formula & space group & system & theory & remark & result & measured \\
\hline
AuAlGeSe$_{4}$ & C2, monoclinic & - & at 0 K, r2SCAN & - & maximum clamped Pockels coefficient r^S 2.99 pm/V; maximum ratio of clamped n³r to the dielectric constant in the field direction 6.28 pm/V; maximum clamped electro-optic figure of merit n³r 38.1 pm/V & - \\
RuOsSi$_{2}$ & Fm-3m, cubic & wavelength: 633, thickness: 10 & PBEsol, from the optical spectrum & - & Drude plasma frequency 6.10 eV & - \\
U3Fe3Sb4 & I-43d & - & r2SCAN & - & mean atomic volume 21.6 Å³ per atom & - \\
FeSbF$_{6}$ & R-3, rhombohedral & - & r2SCAN+U & - & E$_{f}$ -2.47 eV per atom & - \\
MoO$_{3}$·H$_{2}$O & Cmc2$_{1}$, orthorhombic & - & r2SCAN+D4 & - & E$_{f}$ -1.65 eV per atom & H2MoO4 (white, P-1): formation enthalpy -250 kcal/mol (298 K) \\
BiSb(AsO$_{4}$)$_{2}$ & Pm, monoclinic & - & HSE06 & - & theoretical band gap 4.62 eV & - \\
Sr$_{2}$ClF$_{3}$ & P-3m1, trigonal & - & r2SCAN & - & mean atomic volume 17.5 Å³ per atom & - \\
MgHg2ZnS4 & P-4m2 & - & r2SCAN & - & net spin moment 0.00 μB/atom & - \\
LuAgPb & F-43m, cubic & wavelength: 633, thickness: 10 & r2SCAN & - & smallest eigenvalue of the plasma frequency tensor 1.77 eV; power reflection coefficient at 633 nm 52 %; plasmonic figure of merit −ε′/ε″ at 633 nm 0.00; CIELAB L* 77; a* 2; CIE 1976 colour parameter b* -2 & - \\
BaAgPb & P-6m2, hexagonal & - & r2SCAN & - & density 7.80 g/cm3; ΔE vs. competing phases 25 meV atom⁻¹; cohesion energy 3.08 eV per atom; total DOS at the Fermi energy 0.34 per eV per atom & - \\
Ti$_{3}$Te & Pm-3n, cubic & - & r2SCAN+rVV10 & - & E$_{f}$ -0.40 eV per atom & - \\
elpasolite Rb$_{2}$NaInF$_{6}$ & - & - & r2SCAN & - & density 4.33 g/cm3; ΔE vs. competing phases -49 meV atom⁻¹; cohesion energy 4.04 eV per atom & - \\
Na2TiO3 & C2/m & - & HSE06 & without LO-TO splitting & top zone-centre optical mode 798 cm-1 & - \\
AgGaGeSe$_{4}$ & I-4, tetragonal & - & r2SCAN+rVV10 & - & mean atomic volume 24.8 Å³ per atom & - \\
SrMg$_{2}$N$_{2}$ & P-3m1, trigonal & - & r2SCAN & - & density 3.81 g/cm3; ΔE vs. competing phases -30 meV atom⁻¹; cohesion energy 3.83 eV per atom & - \\
Rb$_{2}$PoO$_{3}$ & P-3, trigonal & - & r2SCAN & - & density 5.16 g/cm3; ΔE vs. competing phases 25 meV atom⁻¹; cohesion energy 3.46 eV per atom & - \\
WReB & Fmmm, orthorhombic & - & linear response in PBEsol & - & electron-phonon interaction constant λ 0.78 & - \\
Cu3Al & P63/mmc & - & r2SCAN & - & phonon-limited resistivity at 300 K along the most conductive direction (r2SCAN) 3.32 μΩ cm; ρ$_{max}$/ρ$_{min}$ over crystal directions in r2SCAN 1.48; Ziman resistivity ρ$_{e}$-ph at T = 77 K (r²SCAN) 0.59 μΩ cm; temperature coefficient of the phonon-limited resistivity at 300 K in r2SCAN 0.372 % per K; Drude momentum relaxation time at T = 300 K calculated with r²SCAN 17.0 fs; Drude plasma frequency calculated with r2SCAN 8.23 eV & - \\
TeO$_{2}$ & P2$_{1}$/c, monoclinic & - & r2SCAN+D4 & - & static ε$_{r}$ 25.8 & TeO2 (P41212): static permittivity 23.4 (single crystal, 298 K) \\
NaIn$_{2}$GaF$_{6}$ & Fm-3m, cubic & - & r2SCAN+rVV10 & - & E$_{f}$ -2.53 eV per atom & - \\
Nb$_{2}$Sb$_{3}$O$_{8}$(BO$_{3}$) & P-1, triclinic & - & r2SCAN & - & net spin moment 0.00 μB/atom & - \\
NbSeS & Pm, monoclinic & - & r2SCAN & - & mean atomic volume 22.1 Å³ per atom & - \\
La$_{3}$Sn & Im-3, cubic & - & the learned potential PET-MAD, at its own relaxed structure and not DFT's & - & volume V from ML-potential-only geometry optimization 32.40 Å³ per atom; formation energy ΔE$_{f}$ predicted by a machine-learned interatomic potential (MLIP) for its own relaxed structure -0.514 eV per atom; distance to the convex hull for the structure optimised solely with a machine-learnt potential 35 meV atom⁻¹ & - \\
RbNaHF & P4/nmm, tetragonal & - & r2SCAN+rVV10 & - & mean atomic volume 18.8 Å³ per atom & - \\